1. rock-salt InSe in Fm-3m, (001) surface, 14.5 Å film: LDA (remark: doubtful: it includes the strain energy of another functional's geometry) surface energy per unit area 0.4 J m⁻²
2. Cu2Al in Cmcm, (001) surface, 10.6 Å film: MACE-MPA-0 (machine-learned potential) surface energy per unit area 1.1 J m⁻²
3. HfIr$_2$In intermetallic in I4/mmm, (100) surface, film thickness 6.4 Å: optB88-vdW (remark: doubtful: it includes the strain energy of another functional's geometry) surface energy per unit area 2.0 J m⁻²
4. BaMg$_5$Ga$_2$ intermetallic in Immm, (010) surface, film thickness 12.2 Å: mBEEF (remark: doubtful: it includes the strain energy of another functional's geometry) surface energy per unit area 0.7 J m⁻²
5. Sr4SnP in P4/mmm, (101) surface, 17.4 Å film: HSE06 (remark: doubtful: it includes the strain energy of another functional's geometry) surface energy per unit area 0.4 J m⁻²
6. BaSrPtZn intermetallic in R3m, (11$\bar{2}$0) surface, film thickness 8.9 Å: SevenNet-0 (machine-learned potential) surface energy per unit area 0.3 J m⁻²
7. RbSnCl$_2$I(110) in P$\bar{1}$, film thickness 4.6 Å: r²SCAN surface energy per unit area 0.1 J m⁻²
8. orthorhombic yttrium indium oxide(001), film thickness 5.5 Å: MACE-MPA-0 (machine-learned potential) surface energy per unit area 1.3 J m⁻²
9. HfWO$_4$ (hafnium tungsten oxide) in P4/nmm, (100) surface, film thickness 3.5 Å: PET-OMat-S (machine-learned potential) surface energy per unit area 1.1 J m⁻²
10. Ge2C in I-4m2, (100) surface, 7.0 Å film: PBEsol surface energy per unit area 1.3 J m⁻²
11. Rh2Cu5 in C2/c, (001) surface, 10.0 Å film: HSEsol (remark: doubtful: it includes the strain energy of another functional's geometry) surface energy per unit area 2.1 J m⁻²
12. Cu$_7$In$_6$ intermetallic in R$\bar{3}$m, (10$\bar{1}$1) surface, film thickness 13.3 Å: PET-MAD-S 1.6 (machine-learned potential) surface energy per unit area 0.7 J m⁻²
13. Ir$_3$CuAl$_4$ intermetallic in P4/mmm, (110) surface, film thickness 4.2 Å: PBEsol surface energy per unit area 2.1 J m⁻²
14. Zr$_2$N$_2$Te(11$\bar{2}$0) in P6$_3$/mmc, film thickness 7.3 Å: HISS (remark: doubtful: it includes the strain energy of another functional's geometry) surface energy per unit area 1.1 J m⁻²
15. La2Pd2Sn in P4/mbm, (100) surface, 15.6 Å film: PBEsol surface energy per unit area 1.2 J m⁻²
16. Sr$_2$CrN$_3$ (strontium chromium nitride) in P$\bar{1}$, (001) surface, film thickness 12.1 Å: HSE06 surface energy per unit area 0.9 J m⁻²
17. WPd$_4$ intermetallic in R$\bar{3}$m, (10$\bar{1}$1) surface, film thickness 4.8 Å: HSE06 (remark: doubtful: it includes the strain energy of another functional's geometry) surface energy per unit area 1.8 J m⁻²
18. CaFeNiAs$_2$ (calcium iron nickel arsenide) in I$\bar{4}$m2, (100) surface, film thickness 7.9 Å: PET-OMat-S (machine-learned potential) (remark: not the ground state) surface energy per unit area 0.9 J m⁻²
19. TlMnVCl$_6$ (thallium manganese vanadium chloride) in P312, (11$\bar{2}$0) surface, film thickness 12.6 Å: SevenNet-0 (machine-learned potential) surface energy per unit area 0.1 J m⁻²
20. NbCo intermetallic in Pnma, (010) surface, film thickness 7.9 Å: HSE06 (remark: doubtful: it includes the strain energy of another functional's geometry) surface energy per unit area 2.8 J m⁻²
21. AuAl$_8$ intermetallic in I4/mmm, (001) surface, film thickness 8.0 Å: r2SCAN+rVV10 (remark: doubtful: it includes the strain energy of another functional's geometry) surface energy per unit area 1.2 J m⁻²
22. Ir$_5$Rh intermetallic in Amm2, (110) surface, film thickness 3.5 Å: PET-OMat-S (machine-learned potential) surface energy per unit area 2.6 J m⁻²
23. BaMgO$_2$ (barium magnesium oxide) in Pnma, (010) surface, film thickness 8.7 Å: HISS (remark: doubtful: it includes the strain energy of another functional's geometry) surface energy per unit area 1.2 J m⁻²
24. TiCu$_2$Ga intermetallic in Fm$\bar{3}$m, (110) surface, film thickness 8.4 Å: HSE03 (remark: doubtful: it includes the strain energy of another functional's geometry) surface energy per unit area 1.7 J m⁻²